{"formula": "the gas-phase dissociative ionization e⁻ + Ta(O)Me2 → Ta(O)Me⁺ + CH3 + 2 e⁻", "xc": "CCSD(T)//ωB97X-D3(BJ)", "remark": "not checked against measurements", "minimum energy thermochemically required for the reaction at 0 K [eV]": 10.60}
{"formula": "e + GaBr3(THF) → GaBr2(THF)⁻ + Br (gas-phase dissociative attachment, anion as a weakly bound complex of fragments)", "case": "thf: tetrahydrofuran", "xc": "ωB97M-V//ωB97X-D3(BJ)", "remark": "not checked against measurements", "minimum energy thermochemically required for the reaction at 0 K [eV]": 1.06}
{"formula": "the gas-phase dissociative electron attachment e⁻ + HfCl2(NMe2) → HfCl2⁻ + NMe2", "xc": "ωB97M-V//ωB97X-D3(BJ)", "remark": "not checked against measurements", "minimum energy thermochemically required for the reaction at 0 K [eV]": 2.68}
{"formula": "the gas-phase dissociative electron attachment e⁻ + SbOCl2 → SbOCl⁻ + Cl", "xc": "CCSD(T)//ωB97X-D3(BJ)", "remark": "not checked against measurements", "minimum energy thermochemically required for the reaction at 0 K [eV]": -0.31}
{"formula": "reaction BBr2(SH)(g) + e⁻ → BBr2⁻(g) + SH(g)", "xc": "r2SCAN-D4//ωB97X-D3(BJ)", "remark": "not checked against measurements", "minimum energy thermochemically required for the reaction at 0 K [eV]": 2.87}
{"formula": "gas-phase electron-impact dissociative ionization SO2Cl2 + e⁻ → O⁺ + SOCl2 + 2e⁻", "xc": "CCSD(T)//ωB97X-D3(BJ)", "remark": "not checked against measurements", "minimum energy thermochemically required for the reaction at 0 K [eV]": 17.49}
{"formula": "the gas-phase dissociative ionization e⁻ + Sr(C5Me5) → Sr⁺ + C5Me5 + 2 e⁻", "xc": "ωB97M-V//ωB97X-D3(BJ)", "remark": "not checked against measurements", "minimum energy thermochemically required for the reaction at 0 K [eV]": 8.22}
{"formula": "the gas-phase dissociative ionization e⁻ + Ir(NH2)3 → Ir(NH2)2 + NH2⁺ + 2 e⁻", "xc": "ωB97M-V//ωB97X-D3(BJ)", "remark": "not checked against measurements; includes a large, rough spin-orbit shift", "minimum energy thermochemically required for the reaction at 0 K [eV]": 14.43}
{"formula": "dissociative ionization of gas-phase SnF4(PH3) by electron impact to give SnF3(PH3)⁺ + F + 2e⁻", "xc": "PBE0-D3(BJ)//ωB97X-D3(BJ)", "remark": "not checked against measurements", "minimum energy thermochemically required for the reaction at 0 K [eV]": 12.20}
{"formula": "gas-phase dissociative electron attachment e⁻ + Nb(NtBu) → Nb⁻ + NtBu", "xc": "ωB97M-V//ωB97X-D3(BJ)", "remark": "not checked against measurements; an atom's spin-orbit lowering may be too small", "minimum energy thermochemically required for the reaction at 0 K [eV]": 4.34}
{"formula": "the gas-phase dissociative ionization e⁻ + GeMe(NMe2) → Ge(NMe2)⁺ + CH3 + 2 e⁻", "xc": "B2GP-PLYP-D3(BJ)//ωB97X-D3(BJ)", "remark": "not checked against measurements", "minimum energy thermochemically required for the reaction at 0 K [eV]": 9.04}
{"formula": "gas-phase ion-pair dissociation e⁻ + CH3Cl → CH3⁺ + Cl⁻ + e⁻", "xc": "r2SCAN-D4//ωB97X-D3(BJ)", "remark": "not checked against measurements", "minimum energy thermochemically required for the reaction at 0 K [eV]": 9.97}